{"compound": "Pd2Se3", "space_group": "R-3c, #167", "system": "S substituting for Se, 1 in 24", "method": "DFT (r2SCAN)", "substitution energy E_sub [eV]": 0.1}
{"compound": "HgSbP", "space_group": "P3m1", "system": "S substituting for P, 1 in 24", "method": "GAM", "remark": "doubtful: it includes the strain energy of another functional's geometry", "substitution energy E_sub [eV]": 0.5}
{"compound": "scheelite-type CaMoO4", "space_group": "I4_1/a, #88", "system": "Ni substituting for Mo, 1 in 4", "method": "DFT (PBEsol)", "remark": "doubtful: it relaxed to a cell whose proportions differ from the given one's by over 8%", "substitution energy E_sub [eV]": 10.1}
{"compound": "delafossite LaCuO2", "space_group": "R-3m", "system": "Eu substituting for La, 1 in 8", "method": "DFT (PBEsol)", "substitution energy E_sub [eV]": 1.2}
{"compound": "Hf2PdCu2", "space_group": "P4/mbm, #127", "system": "Ni substituting for Pd, 1 in 6", "method": "r²SCAN+rVV10", "substitution energy E_sub [eV]": 1.1}
{"compound": "RhSi3As2", "space_group": "P1", "system": "Fe substituting for Rh (site 2 of 2), 1 in 6", "method": "PET-OMat-S (machine-learned potential)", "substitution energy E_sub [eV]": 1.2}
{"compound": "Rb3IrO4", "space_group": "I4/mmm", "system": "Rh substituting for Ir, 1 in 4", "method": "r²SCAN+D3(BJ)", "substitution energy E_sub [eV]": 1.3}
{"compound": "V2CS", "space_group": "R-3m, #166", "system": "Se substituting for S, 1 in 7", "method": "DFT (r2SCAN)", "substitution energy E_sub [eV]": 0.8}
{"compound": "pyrite-type PdSe2", "system": "Hf substituting for Pd, 1 in 8", "method": "DFT (PBEsol)", "substitution energy E_sub [eV]": -1.4}
{"compound": "ZrTa2Pt2Se10", "space_group": "P3m1, #156", "system": "Bi substituting for Pt (site 2 of 2), 1 in 6", "method": "DFT (PBEsol)", "remark": "doubtful: it includes the strain energy of another functional's geometry", "substitution energy E_sub [eV]": 1.3}
{"compound": "BaPdSi3", "space_group": "I4mm, #107", "system": "Sb substituting for Si (5-fold site), 1 in 15", "method": "hybrid DFT (HSE06)", "substitution energy E_sub [eV]": -0.3}
{"compound": "stannite-type Cu2HgSiTe4", "system": "Ge substituting for Si, 1 in 5", "method": "r²SCAN+SOC", "substitution energy E_sub [eV]": 0.0}
{"compound": "YPt4GaAl2", "space_group": "R-3m", "system": "Zn substituting for Ga, 1 in 4", "method": "r²SCAN+rVV10", "remark": "doubtful: it includes the strain energy of another functional's geometry", "substitution energy E_sub [eV]": 0.1}
{"compound": "Ta3Ru4Al", "space_group": "P4/mmm", "system": "Ge substituting for Al, 1 in 4", "method": "AM05", "remark": "doubtful: it includes the strain energy of another functional's geometry", "substitution energy E_sub [eV]": 1.0}
{"compound": "La6GeAs3S2", "space_group": "P-1, #2", "system": "Si substituting for As (site 2 of 2), 1 in 9", "method": "DFT (r2SCAN)", "substitution energy E_sub [eV]": 2.4}
{"compound": "Ba3NbFe2O9", "space_group": "P-3m1", "system": "Mn substituting for Fe, 1 in 4", "method": "hybrid DFT (HSE06)", "remark": "doubtful: it includes the strain energy of another functional's geometry", "substitution energy E_sub [eV]": -1.4}
{"compound": "MgY3O", "space_group": "C2/m, #12", "system": "C substituting for O, 1 in 7", "method": "r²SCAN+rVV10", "remark": "doubtful: it includes the strain energy of another functional's geometry", "substitution energy E_sub [eV]": 4.7}
{"compound": "Hf3AlN", "space_group": "Cmcm", "system": "Se substituting for N, 1 in 6", "method": "PET-MAD-S 1.6 (machine-learned potential)", "substitution energy E_sub [eV]": 3.4}
{"compound": "Ba2SrCaTe4", "space_group": "P2/m", "system": "Br substituting for Te (next to 3 Ba, 2 Ca and 1 Sr), 1 in 16", "method": "SevenNet-l3i5 (machine-learned potential)", "substitution energy E_sub [eV]": -0.9}
{"compound": "hawleyite (CdS)", "system": "Cr substituting for Cd, 1 in 16", "method": "DFT (PBEsol)", "substitution energy E_sub [eV]": 1.4}
{"compound": "HfIrPtNi", "space_group": "Pmmm, #47", "system": "Ga substituting for Pt, 1 in 8", "method": "DFT (r2SCAN)", "substitution energy E_sub [eV]": 0.5}
{"compound": "TiCu6Al", "space_group": "Pmm2", "system": "Ga substituting for Al, 1 in 4", "method": "MACE-MPA-0 (machine-learned potential)", "substitution energy E_sub [eV]": 0.4}
{"compound": "Au8Sn", "space_group": "I4/mmm, #139", "system": "Bi substituting for Sn, 1 in 8", "method": "DFT (PBEsol)", "substitution energy E_sub [eV]": 0.6}
{"compound": "D022 TiAl3", "system": "Pt substituting for Al (site 2 of 2), 1 in 27", "method": "hybrid DFT (HSE06)", "substitution energy E_sub [eV]": -0.9}